DFT results

Formula	Case	Method	Remark	Principal ²⁵Mg hyperfine value (smallest in size) [MHz]	Principal ²⁵Mg hyperfine value (middle in size) [MHz]	Principal ²⁵Mg hyperfine value (largest in size) [MHz]
MgO (magnesia)	Hg on the Mg site, charge +1, spin 1/2, about D4h symmetry, nucleus: Mg with 6 O at 2.05 to 2.10 Å, 4.26 Å from the atom with the most spin, mean of 4 alike	HSE06	the isotropic part lacks core polarization	-0.30	-0.31	-1.71